crystal & system & method & remark & result \\
\hline
isolated Mn⁰–In⁰ atom pair & state: lowest found, energy reference: free atoms & scalar-relativistic Hartree-Fock & not checked against measurements & interaction energy (0.7 Å apart) 603.2 eV; interaction energy (0.8 Å apart) 367.5 eV; interaction energy (0.9 Å apart) 237.7 eV; interaction energy (1 Å apart) 158.8 eV; interaction energy (1.1 Å apart) 107.6 eV; interaction energy (1.2 Å apart) 73.37 eV \\
isolated Sn⁰–Re⁰ atom pair & state: lowest found, energy reference: free atoms & scalar-relativistic Hartree-Fock & not checked against measurements; lacks spin-orbit coupling, which matters here & interaction energy (1.8 Å apart) 12.11 eV; interaction energy (2 Å apart) 4.864 eV; interaction energy (2.2 Å apart) 1.447 eV; interaction energy (2.4 Å apart) -0.101 eV \\
an isolated pair of neutral O and Tl atoms & lowest electronic state found, relative to the separate atoms & scalar-relativistic PBE0 & not checked against measurements; lacks spin-orbit coupling, which matters here & interaction energy (0.8 Å apart) 195.4 eV; interaction energy (0.9 Å apart) 119.5 eV; interaction energy (1 Å apart) 73.75 eV; interaction energy (1.1 Å apart) 44.61 eV; interaction energy (1.2 Å apart) 25.98 eV; interaction energy (1.3 Å apart) 14.19 eV \\
an isolated pair of neutral Co and Ru atoms & lowest electronic state found, relative to the separate atoms & scalar-relativistic LDA & not checked against measurements & interaction energy (1.3 Å apart) 16.42 eV; interaction energy (1.4 Å apart) 7.254 eV; interaction energy (1.5 Å apart) 1.931 eV; interaction energy (1.6 Å apart) -1.197 eV; interaction energy (1.8 Å apart) -4.307 eV; interaction energy (2 Å apart) -5.054 eV \\